Calculated properties

SCAN0 run on BaAg2SnTeS2Se (P1) (remark: doubtful: it includes the strain energy of another functional's geometry) finished: mixing enthalpy with respect to P1 BaAg2SnS3Se and P1 BaAg2SnTe3Se = 23.58 meV atom⁻¹